Calculated properties

HSE06 ΔSCF on r2SCAN geometries predicts that a Zn atom (neighbours O at 1.97, 1.97, 2.00 and 2.04 Å; nearest metal Zn at 2.87 Å; 3.69 Å from the defect) at an O vacancy (charge +2; the missing O was bonded to 3 In and 1 Zn; nearest metals In at 2.0 Å, In at 2.2 Å, In at 2.6 Å, Zn at 2.8 Å and Zn at 2.9 Å) in amorphous InZnO_x (In/Zn = 1/3) (remark: not checked against measurements; a learned potential made the glass; includes a lasting rearrangement of the glass; without the cell's charged background, about 0.2 eV higher per unit of positive charge) has a core-electron binding energy shift ΔCEBE of Zn 2p from the Zn mean in the defect-free film of 0.11 eV.